Simulation summary

Calculations on AsGeRu2Y (space group I4mm, No. 107) with MACE-MPA-0 (machine-learned potential) yield a formation enthalpy of -0.71 eV/atom.